{"compound": "SrCp2 adsorbed on α-cristobalite SiO2(101) with 4.9 single silanols per nm²", "system": "molecular adsorption, coverage 0.61 nm⁻²", "method": "r2SCAN+rVV10", "sum of the net atomic Bader charges over the adsorbate [e]": 0.08, "vacuum energy level shift on adsorption [eV]": 0.52}
{"compound": "SiH₂/TiN(100) adsorption system with a bare substrate", "system": "molecular adsorption, coverage 0.86 nm⁻²", "method": "r2SCAN+rVV10", "sum of the net atomic Bader charges over the adsorbate [e]": 0.15, "ΔWF on adsorption [eV]": 0.47}
{"compound": "EtSH adsorbed on bare Si(100), with buckled dimers (p(2×2))", "system": "molecular adsorption, coverage 0.85 nm⁻²", "method": "r2SCAN+rVV10", "remark": "at best metastable, as a reacted form is lower in r2SCAN+rVV10", "sum of the net atomic Bader charges over the adsorbate [e]": -0.02, "vacuum energy level shift on adsorption [eV]": -0.73}
{"compound": "phenol adsorbed on bare anatase TiO2(101)", "system": "coverage 0.86 per nm², intact", "method": "r2SCAN+rVV10", "sum of the net atomic Bader charges over the adsorbate [e]": 0.07, "vacuum energy level shift on adsorption [eV]": -0.47}
{"compound": "CH3C(O)CC(CH2)O adsorbed on Mo(110)", "method": "rev-vdW-DF2", "Bader net charge Q_ads [e]": -1.86, "Δφ on adsorption at 1.12 nm² per adsorbate [eV]": -0.49, "top harmonic vibrational frequency of the adsorbed species [cm^-1]": 3127}
{"compound": "Al(C₂H₅)(CH₃O) on Al-terminated Al₃Ta(110)", "method": "rev-vdW-DF2", "Bader net charge Q_ads [e]": -0.24, "Δφ on adsorption at 1.4 nm² per adsorbate [eV]": -0.39, "top harmonic vibrational frequency of the adsorbed species [cm^-1]": 3022}
{"compound": "AlMe3 adsorbed on amorphous HfO2 with 6.7 F per nm²", "system": "molecular adsorption, coverage 0.84 nm⁻²", "method": "r2SCAN+rVV10", "remark": "one small patch, and a learned potential made the glass; the surface is metastable, as it has a lower form", "sum of the net atomic Bader charges over the adsorbate [e]": 0.13, "vacuum energy level shift on adsorption [eV]": 0.05}
{"compound": "MoF6 adsorbed on bare Rh(111)", "system": "coverage 1.01 per nm², intact", "method": "r2SCAN+rVV10", "sum of the net atomic Bader charges over the adsorbate [e]": -1.07, "ΔWF on adsorption [eV]": 1.13}
{"compound": "InMe3 adsorbed on Ru(0001), with a quarter layer of O in hcp hollows (2×2)", "system": "coverage 0.99 per nm², intact", "method": "r2SCAN+rVV10", "remark": "at best metastable, as a reacted form is lower in r2SCAN+rVV10", "sum of the net atomic Bader charges over the adsorbate [e]": -0.01, "ΔWF on adsorption [eV]": -0.41}
{"compound": "SiCl2F adsorbed on Ni/Si-terminated NiSi(111)", "method": "rev-vdW-DF2", "Bader net charge Q_ads [e]": -0.28, "Δφ on adsorption at 1.16 nm² per adsorbate [eV]": 0.37, "top harmonic vibrational frequency of the adsorbed species [cm^-1]": 839}
{"compound": "GaEt3 adsorbed on hydroxylated α-Al2O3(0001), with 15.3 bridging OH per nm²", "system": "coverage 0.73 per nm², intact", "method": "r2SCAN+rVV10", "sum of the net atomic Bader charges over the adsorbate [e]": -0.06, "vacuum energy level shift on adsorption [eV]": 0.53}
{"compound": "CHCCHCC* on ScSi(010) (Sc/Si termination, cell with c < a < b)", "method": "rev-vdW-DF2", "Bader net charge Q_ads [e]": -2.61, "Δφ on adsorption at 1.16 nm² per adsorbate [eV]": 0.65, "top harmonic vibrational frequency of the adsorbed species [cm^-1]": 2953}
{"compound": "Mo(N(CH3)2)4(NH) adsorbed on Mo/N-terminated β-Mo2N(001)", "method": "rev-vdW-DF2", "Bader net charge Q_ads [e]": -1.20, "Δφ on adsorption at 1.62 nm² per adsorbate [eV]": -0.74, "top harmonic vibrational frequency of the adsorbed species [cm^-1]": 3303}
{"compound": "CH3NC adsorbed on Si-terminated Mo5Si3(110)", "method": "rev-vdW-DF2", "Bader net charge Q_ads [e]": -0.57, "Δφ on adsorption at 1.01 nm² per adsorbate [eV]": -0.73, "top harmonic vibrational frequency of the adsorbed species [cm^-1]": 3027}
{"compound": "SiH2(NHtBu)2 adsorbed on bare rutile SnO2(110)", "system": "coverage 0.58 per nm², intact", "method": "r2SCAN+rVV10", "remark": "at best metastable, as a reacted form is lower in r2SCAN+rVV10", "sum of the net atomic Bader charges over the adsorbate [e]": 0.30, "vacuum energy level shift on adsorption [eV]": -1.16}
{"compound": "atomic B on the Si-terminated MoSi₂(112) surface (tetragonal phase)", "method": "rev-vdW-DF2", "remark": "the surface itself rearranges; an adsorbed atom has sunk below the surface", "Bader net charge Q_ads [e]": -1.70, "Δφ on adsorption at 1.24 nm² per adsorbate [eV]": 0.07, "top harmonic vibrational frequency of the adsorbed species [cm^-1]": 629}
{"compound": "SiMe3(OH) adsorbed on Si0.5Ge0.5(100)-(2×1), with one H on each dimer atom", "system": "coverage 0.82 per nm², intact", "method": "r2SCAN+rVV10", "remark": "one random arrangement of the alloy", "sum of the net atomic Bader charges over the adsorbate [e]": -0.03, "vacuum energy level shift on adsorption [eV]": -0.18}
{"compound": "CH₂CN on Al-terminated RuAl(100)", "method": "rev-vdW-DF2", "Bader net charge Q_ads [e]": -2.36, "Δφ on adsorption at 1.07 nm² per adsorbate [eV]": 0.32, "top harmonic vibrational frequency of the adsorbed species [cm^-1]": 3064}
{"compound": "AlI adsorbed on Al/Ni-terminated NiAl(110) precovered with 3.2 I per nm²", "system": "0.94 nm² cell", "method": "rev-vdW-DF2", "Bader net charge Q_ads [e]": 0.65, "adsorption-induced work function shift Δφ [eV]": 0.23, "top harmonic vibrational frequency of the adsorbed species [cm^-1]": 434}
{"compound": "pyridine adsorbed on bare hexagonal La2O3(0001)", "system": "molecular adsorption, coverage 0.83 nm⁻²", "method": "r2SCAN+rVV10", "sum of the net atomic Bader charges over the adsorbate [e]": 0.01, "vacuum energy level shift on adsorption [eV]": -0.46}
{"compound": "SiMe2(NMe2)2 adsorbed on bare CoSi2(111), ending in a Si-Co-Si trilayer", "system": "molecular adsorption, coverage 0.91 nm⁻²", "method": "r2SCAN+rVV10", "sum of the net atomic Bader charges over the adsorbate [e]": -0.09, "ΔWF on adsorption [eV]": -2.29}
{"compound": "HF on (2×2)-reconstructed InP(100) with one H per surface P dimer", "system": "molecular adsorption, coverage 0.72 nm⁻²", "method": "r2SCAN+rVV10", "sum of the net atomic Bader charges over the adsorbate [e]": -0.07, "vacuum energy level shift on adsorption [eV]": 0.02}
{"compound": "O3 adsorbed on β-Si3N4(0001) with 6.0 F and 6.0 NH per nm²", "system": "coverage 0.67 per nm², intact", "method": "r2SCAN+rVV10", "remark": "the gap nearly closes, so it's sensitive to the cell and method", "sum of the net atomic Bader charges over the adsorbate [e]": -0.06, "vacuum energy level shift on adsorption [eV]": -0.04}
{"compound": "CH₃CC adsorbed on the Cu(111) surface", "method": "rev-vdW-DF2", "Bader net charge Q_ads [e]": -0.42, "Δφ on adsorption at 0.9 nm² per adsorbate [eV]": -0.81, "top harmonic vibrational frequency of the adsorbed species [cm^-1]": 2996}